Q: What does linear response in PBEsol give for Al2WNb5Zr4 (Amm2)?
A: The EPC constant λ is 1.29.

Q: What does linear response in PBEsol give for RhLaGe2 (Cmcm)?
A: The EPC constant λ is 0.56.

Task: estimate the linear response in PBEsol result for Pt3Mg (Pm-3m).
Answer: EPC constant λ 0.45

Q: What does linear response in PBEsol give for Au4Hf (I4/m)?
A: The EPC constant λ is 0.18.

Q: What does linear response in PBEsol give for TaGe2 (P6_222)?
A: The EPC constant λ is 0.54.

Q: What does linear response in PBEsol give for PtSbSe (P2_13)?
A: The EPC constant λ is 0.47.

Q: What does linear response in r²SCAN give for ordered Nb3Sn0.25Ge0.75 (Fm-3)?
A: The EPC constant λ is 1.70.

Task: estimate the linear response in PBEsol result for Ti2O3F (P4/mmm).
Answer: EPC constant λ 0.32